Computed values

CuAuO(SeO3) (P-1, triclinic)
functional: r²SCAN+rVV10
volume: 13.3 Å³/atom

YCoNi4 (F-43m), double counting: fixed, bands: r2scan, kelvin: 600
functional: r²SCAN+DMFT at 600 K with a fixed double counting, paramagnetic
paramagnet's gap by DMFT: 0.0 eV
paramagnet's largest lasting local moment along one axis by DMFT: 1.70 μB
largest instantaneous local moment along one axis by DMFT: 1.87 μB

In2SnS5 (P-1, triclinic)
functional: r²SCAN+rVV10
energy of formation: -0.65 eV/atom

Al2B5 (Cmcm, orthorhombic)
functional: r²SCAN
density: 2.92 g/cm³
energy above competing phases: 26 meV/atom
cohesive energy: 5.48 eV/atom
states at Fermi level: 0.15 per eV per atom

sodium tetrahydridogallate (NaGaH4) (Cmcm, orthorhombic)
functional: r²SCAN
mean energy to give off all its H2: 0.31 eV per molecule
mass that it can give off as H2: 4.17 %

silver metasilicate (Ag2SiO3) (P212121, orthorhombic), (011) slab, against: water
functional: HSE06, as a correction to r²SCAN+rVV10
remark: about 0.8 eV less on a face of like energy
ionisation energy by HSE06: 5.99 eV
electron affinity by HSE06: 3.97 eV

BeAl2GeN4 (Pc), (010) surface
functional: r²SCAN
surface energy: 1.80 J/m2

Ga2GeO5 (P-1, triclinic)
functional: r²SCAN+U
volume: 10.6 Å³/atom

Fe9Si (P4/mmm, tetragonal), (112) slab
functional: r²SCAN
surface energy: 2.46 J/m2

Pt3RhO5 (P1, triclinic)
functional: r²SCAN
energy of formation: -0.57 eV/atom

LaHf3As4 (P63/mmc, hexagonal)
functional: r²SCAN+rVV10
net moment: 0.00 μB/atom

Cu2HfRuS5 (P1, triclinic), nonmagnetic calculation
functional: r²SCAN+rVV10
density: 5.94 g/cm³
cohesive energy: 4.95 eV/atom
states at Fermi level: 0.55 per eV per atom